With PBEsol, we obtain for a (101̄1)-oriented film of barium cadmium antimonide BaCd₂Sb₂ (about 7 Å thick (on the ordered crystal's own axes), with Sr for the outermost Ba) a nearest-neighbor distance averaged over all atoms of 2.932 Å, an out-of-plane distance between the outermost atoms of 4.368 Å and a minimum distance d_min from a substitution site to any atom in the rest of the slab of 3.371 Å.

With LDA, we obtain for a (101̄0)-oriented film of indium nitride (InN) (about 12 Å thick) an IP of 5.53 eV.

Calculations on Ga at the Sn position (Ga_{Sn}) (site 3 of 3) in ordered Sn₀.₂₅Si₀.₇₅ [R3, no. 146] (1 in 6) with PET-MAD-S 1.6 (machine-learned potential) yield a substitutional energy of -0.13 eV.

Calculations on ordered Si₂.₅Ge₀.₅N₄ [I4̄, no. 82] with HSEsol yield a theoretical bandgap of 5.11 eV.